We ran r²SCAN-D4//ωB97X-D3(BJ) on gaseous RuO(OH)2⁻ (doublet, anion of: dihydroxooxoruthenium) and found that its electronic energy of the quartet relative to the doublet is 0.47 eV.
When gaseous FeCpMe(CO)⁻ (doublet, anion of: carbonyl(cyclopentadienyl)(methyl)iron) is calculated with PBE0-D3(BJ)//ωB97X-D3(BJ), the electronic energy of the quartet relative to the doublet is 0.23 eV.
When gaseous CoMe(CO)3⁺ (doublet, cation of: tricarbonyl(methyl)cobalt) is calculated with ωB97M-V//ωB97X-D3(BJ), the electronic energy of the quartet relative to the doublet is 0.43 eV.
When gaseous RuCpCl⁻ (doublet, anion of: chloro(cyclopentadienyl)ruthenium) is calculated with ωB97M-V//ωB97X-D3(BJ) (remark: a ground state's spin is unsure), the electronic energy of the quartet relative to the doublet is 0.11 eV.
When gaseous CoMe(CO)2⁺ (doublet, cation of: dicarbonyl(methyl)cobalt) is calculated with B2GP-PLYP-D3(BJ)//ωB97X-D3(BJ) (remark: a ground state's spin is unsure; spin-contaminated), the electronic energy of the quartet relative to the doublet is 0.51 eV.
We ran r²SCAN-D4//ωB97X-D3(BJ) on gaseous TiHF⁻ (doublet, anion of: fluorohydridotitanium) (remark: a ground state's spin is unsure) and found that its electronic energy of the quartet relative to the doublet is -0.01 eV.
When gaseous PtI2⁺ (doublet, cation of: platinum diiodide) is calculated with ωB97M-V//ωB97X-D3(BJ) (remark: the ion may have a lower form), the electronic energy of the quartet relative to the doublet is 0.18 eV.
When gaseous RuOBr2⁻ (doublet, anion of: dibromooxoruthenium) is calculated with PBE0-D3(BJ)//ωB97X-D3(BJ), the electronic energy of the quartet relative to the doublet is 0.19 eV.
When gaseous MoCp2(NH2)2⁻ (doublet, anion of: diamidobis(cyclopentadienyl)molybdenum) is calculated with ωB97M-V//ωB97X-D3(BJ) (remark: a ground state's spin is unsure), the electronic energy of the quartet relative to the doublet is 0.12 eV.
When gaseous TiFCl⁻ (doublet, anion of: chlorofluorotitanium) is calculated with r²SCAN-D4//ωB97X-D3(BJ) (remark: a ground state's spin is unsure), the electronic energy of the quartet relative to the doublet is -0.02 eV.
When gaseous RuF3(OH)⁺ (doublet, cation of: trifluoro(hydroxo)ruthenium) is calculated with r²SCAN-D4//ωB97X-D3(BJ), the electronic energy of the quartet relative to the doublet is 0.13 eV.
We ran B2GP-PLYP-D3(BJ)//ωB97X-D3(BJ) on gaseous Ta(OH)2 (name: dihydroxotantalum) (remark: a ground state's spin is unsure; spin-contaminated) and found that its electronic energy of the quartet relative to the doublet is 0.10 eV.